DFT (PBEsol) gives a neutral vacancy on the oxygen sublattice (V_{O}) (site 3 of 3) in monoclinic La6CO5 in C2/m (36-atom host supercell, chemical potentials taken from the elemental phases) a formation energy of 6.5 eV.
DFT (PBEsol) gives a neutral nickel-on-manganese antisite (Ni_{Mn}) in tetragonal Mn-Fe-Pd-Ni compound MnFePd3Ni3 in P4mm (32-atom host supercell, chemical potentials taken from the elemental phases) a formation energy of 0.8 eV.
SevenNet-l3i5 (machine-learned potential) predicts that a neutral aluminum-on-zinc antisite (Al_{Zn}) in rhombohedral Zn3Al2S5Se in R3 (33-atom host supercell, chemical potentials taken from the elemental phases) has a formation energy of -0.2 eV.
MACE-MPA-0 (machine-learned potential) gives a neutral zinc-on-vanadium antisite (Zn_{V}) in tetragonal V-Mn-Zn compound VMn2Zn in P4/mmm (32-atom host supercell, chemical potentials taken from the elemental phases) a formation energy of 0.7 eV.
DFT (PBEsol) predicts that a neutral vacancy on the bromine sublattice (V_{Br}) in trigonal Ca2H3Br in P-3m1 (54-atom host supercell, chemical potentials taken from the elemental phases) has a formation energy of 4.1 eV.
HSE06 hybrid DFT gives a neutral O vacancy (3-fold site) in MnWO4 in Cmcm (36-atom cell, from the pure elements) (remark: not the ground state) a formation energy of 5.3 eV.
HSE06 hybrid DFT predicts that a neutral tantalum-on-tin antisite (Ta_{Sn}) in trigonal Ta-Co-Sn compound Ta6CoSn2 in P31m (27-atom host supercell, chemical potentials taken from the elemental phases) (remark: doubtful: it includes the strain energy of another functional's geometry) has a formation energy of 1.3 eV.
HSE06 hybrid DFT gives the neutral argon interstitial (Ar_{i}) in orthorhombic zirconium tungsten nitride (Zr3WN6) in Cmc21 (40-atom host supercell, chemical potentials taken from the elemental phases) (remark: doubtful: it includes the strain energy of another functional's geometry) a formation energy of 8.2 eV.
DFT (PBEsol) predicts that a neutral tantalum-on-cobalt antisite (Ta_{Co}) (next to 2 Co, 2 Ir, 6 Ru and 2 Ta) in tetragonal Ta-Ru-Ir-Co compound TaRu3IrCo3 in P-4m2 (32-atom host supercell, chemical potentials taken from the elemental phases) has a formation energy of -0.2 eV.
r2SCAN meta-GGA predicts that a neutral rhodium-on-gallium antisite (Rh_{Ga}) in cubic Li-Rh-Ga compound Li2RhGa in F-43m (32-atom host supercell, chemical potentials taken from the elemental phases) (remark: doubtful) has a formation energy of 1.7 eV.
TM predicts that neutral interstitial lead (Pb_{i}) in trigonal PbPoMnO6 in P312 (27-atom host supercell, chemical potentials taken from the elemental phases) (remark: doubtful: it includes the strain energy of another functional's geometry) has a formation energy of -0.6 eV.
PET-OMat-S (machine-learned potential) gives a neutral iron-on-gallium antisite (Fe_{Ga}) (next to 10 Fe and 2 Ga) in orthorhombic Fe-Ga compound Fe5Ga3 in Cmmm (iron-rich, 32 atoms/cell) a formation energy of 0.2 eV.
HSE06 hybrid DFT predicts that a neutral tantalum-on-zirconium antisite (Ta_{Zr}) in cubic Zr-Ta-Co compound ZrTaCo4 in F-43m (24-atom host supercell, chemical potentials taken from the elemental phases) (remark: doubtful: it includes the strain energy of another functional's geometry) has a formation energy of -0.2 eV.
SOGGA gives a neutral magnesium-on-zinc antisite (Mg_{Zn}) (site 5 of 6) in rhombohedral magnesium zinc oxide (MgZn6O7) in R3m (42-atom host supercell, chemical potentials taken from the elemental phases) (remark: doubtful: it includes the strain energy of another functional's geometry) a formation energy of -2.4 eV.
r2SCAN meta-GGA gives a neutral titanium-on-manganese antisite (Ti_{Mn}) in monoclinic titanium manganese oxide (TiMnO4) in P21/c (36-atom host supercell, chemical potentials taken from the elemental phases) a formation energy of -3.9 eV.
optPBE-vdW gives neutral interstitial germanium (Ge_{i}) in orthorhombic ordered Sn0.5Ge0.25Si0.25 in Ama2 (32-atom host supercell, chemical potentials taken from the elemental phases) (remark: doubtful: it includes the strain energy of another functional's geometry) a formation energy of 1.7 eV.
r2SCAN+D4 predicts that a neutral vacancy on the cesium sublattice (V_{Cs}) in vacancy-ordered double perovskite cesium hexabromotellurate (36-atom host supercell, chemical potentials taken from the elemental phases) (remark: doubtful: the cell's symmetry or starting geometry may have kept it from a lower structure) has a formation energy of 5.2 eV.
GAM predicts that a neutral As-on-Ga antisite (site 4 of 4) in InGa4NAs4 in Cm (30-atom cell, from the pure elements) (remark: doubtful: it includes the strain energy of another functional's geometry) has a formation energy of 2.2 eV.
optB88-vdW gives a neutral Cu-on-Au antisite (site 3 of 3) in Ca6Au5Cu in C2/m (36-atom cell, from the pure elements) (remark: doubtful: it includes the strain energy of another functional's geometry) a formation energy of 1.4 eV.
r2SCAN meta-GGA gives a neutral vacancy on the iron sublattice (V_{Fe}) (site 2 of 3) in orthorhombic Sc-Fe-Al compound ScFeAl in Amm2 (36-atom host supercell, chemical potentials taken from the elemental phases) a formation energy of 1.4 eV.
r2SCAN+D3(BJ) gives a neutral Ti-on-Ta antisite in K3TiTa2O9 in P-3m1 (30-atom cell, from the pure elements) a formation energy of 2.4 eV.
r2SCAN+rVV10 predicts that a neutral Pt interstitial in SnPt3Se8 in C2/m (24-atom cell, from the pure elements) has a formation energy of 1.2 eV.
r2SCAN meta-GGA gives a neutral vacancy on the magnesium sublattice (V_{Mg}) in rhombohedral ordered CaMg1.5Zn0.5 in R-3m (24-atom host supercell, chemical potentials taken from the elemental phases) (remark: doubtful) a formation energy of 1.0 eV.
PET-OMAD-S (machine-learned potential) predicts that a neutral vacancy on the nitrogen sublattice (V_{N}) (site 1 of 3) in monoclinic Ta6Nb2CN3 in P2/m (24-atom host supercell, chemical potentials taken from the elemental phases) has a formation energy of 2.8 eV.